Within r2SCAN meta-GGA, B substitution for Si at the (103)[010] symmetric tilt GB in C11b-type MoSi₂ (lowest-energy site, one solute atom per 0.99 nm²) is found to have a distance from the B solute to the nearest Mo atom of 2.36 angstrom, a distance from the B solute to the nearest Si atom of 2.37 angstrom, a net Bader charge of the B solute of -0.67 e and a volume of the Voronoi polyhedron around the B solute of 12.7 Å³.